{"formula": "Cu4InMn", "sg": "F-43m", "xc": "HSE06", "remark": "without LO-TO splitting", "highest Γ-point phonon frequency [cm-1]": 303}
{"formula": "As4OS3", "sg": "P1", "case": "ε_biax = -1.5% in the (001) plane", "xc": "r2SCAN+D3(BJ)", "remark": "without LO-TO splitting", "highest Γ-point phonon frequency [cm-1]": 547}
{"formula": "BiGeSe3", "sg": "P-31m", "xc": "SCAN+rVV10", "reciprocal of the direction-averaged inverse hole effective mass [m_0]": 0.312}
{"formula": "MgNbZn2", "sg": "P4/mmm", "xc": "SevenNet-l3i5 (machine-learned potential)", "bulk elastic modulus [GPa]": 102}
{"formula": "Ge2Pb", "sg": "C2/m", "xc": "vdW-DF-cx", "DOS near EF (about ±0.4 eV) [states/eV per atom]": 0.314}
{"formula": "Ni3Si2Zr", "sg": "P6/mmm", "xc": "PBEsol", "lowest q = 0 optical phonon frequency ν_opt (minus sign if imaginary) [cm-1]": 58.43}
{"formula": "Ag2BaSi2", "sg": "I4/mmm", "xc": "HSE06", "lowest q = 0 optical phonon frequency ν_opt (minus sign if imaginary) [cm-1]": 72.48}
{"formula": "AgCu4Sr", "sg": "F-43m", "xc": "PBEsol", "resistivity ρ at 300 K [micro-ohm cm]": 20}
{"formula": "Hf3NV", "sg": "Pm-3m", "xc": "PBEsol", "Poisson's ratio (Voigt–Reuss–Hill average)": 0.256, "vL (polycrystal) [km/s]": 5.064, "transverse sound velocity vt of the polycrystalline aggregate [km/s]": 2.899, "ΘD (elastic) [K]": 376.3}
{"formula": "CaInSiH", "sg": "P3m1", "xc": "LDA", "remark": "without LO-TO splitting", "highest Γ-point phonon frequency [cm-1]": 1226}
{"formula": "Cd3Hg3S4Se2", "sg": "P3m1", "xc": "MACE-MPA-0 (machine-learned potential)", "heat of formation [eV per atom]": -0.4}
{"formula": "CGaHf2", "sg": "R-3m", "xc": "r2SCAN", "DOS near EF (about ±0.2 eV) [states/eV per atom]": 0.258, "Fermi-surface average of vF [10⁵ m/s]": 6.953}
{"formula": "Al5AsP4", "sg": "Imm2", "xc": "PET-MAD-S 1.6 (machine-learned potential)", "lowest q = 0 optical phonon frequency ν_opt (minus sign if imaginary) [cm-1]": 92.79, "average κL at 300 K [W/m·K]": 52.61, "average κL at 300 K (isotopically pure) [W/m·K]": 52.61}
{"formula": "Nb6CuAg3", "sg": "Amm2", "xc": "r2SCAN", "average distance from Ag to its 14 nearest neighbors [Å]": 3.008}
{"formula": "Ba2CaPbSe4", "sg": "P2/m", "xc": "optPBE-vdW", "remark": "without LO-TO splitting", "highest Γ-point phonon frequency [cm-1]": 176}
{"formula": "HgS3TeZn3", "sg": "R3m", "case": "[1-100] axis strained uniaxially by +1.6%", "xc": "Stillinger-Weber (force field)", "volume per atom [Å³/atom]": 23}